crystal, symmetry, theory, remark, energy above competing phases [meV/atom]
BiInS3, P21/m, r2SCAN+rVV10, with spin-orbit coupling, 33
1T-TaTe2, P-3m1, rev-vdW-DF2, with spin-orbit coupling, 54
In3AsTe2, Immm, r²SCAN, with spin-orbit coupling, 122
orthorhombic SrSi2O5, Cmce, r²SCAN, -, 117
IrAl2, Pnma, r²SCAN, with spin-orbit coupling, 41
monoclinic Ir2Bi5O12, C2/m, r²SCAN, with spin-orbit coupling, 55
Ho3SbO7, Cmcm, r²SCAN, -, -47
cubic TaScPb2O6, -, HSE, with spin-orbit coupling, 64
orthorhombic BiInBa, Pnma, r2SCAN+rVV10, with spin-orbit coupling, 108
WCo2B4, Immm, r²SCAN, with spin-orbit coupling, 42
rhombohedral BiErO3, R3c, r2SCAN+rVV10, with spin-orbit coupling, 44
cubic Bi12Ni4Sr, Im-3, r2SCAN+rVV10, with spin-orbit coupling, 56